{"compound": "reaction Ir(MeCp)(cod)* + O* → Ir(cyclo[C(CH2)CHCHCHCH])(cod)* + OH* on Ir(100)", "system": "cod: 1,5-cyclooctadiene", "method": "rev-vdW-DF2", "C-H distance in the transition state (breaking bond) [Å]": 1.21, "H-O distance in the transition state (forming bond) [Å]": 1.41, "magnitude of the transition state's imaginary frequency (rigid slab) [cm-1]": 308, "net Bader charge on the adsorbate in the transition state [e]": -0.46, "zero-point correction to the forward barrier [eV]": -0.08}
{"compound": "elementary step cyclo[C(CH2)CHCHCHCH]* → cyclo[C(CH)CHCHCHCH]* + H* on the Rh(100) surface", "method": "rev-vdW-DF2", "C-H distance in the transition state (breaking bond) [Å]": 1.64, "magnitude of the transition state's imaginary frequency (rigid slab) [cm-1]": 819, "net Bader charge on the adsorbate in the transition state [e]": -0.36, "zero-point correction to the forward barrier [eV]": -0.19}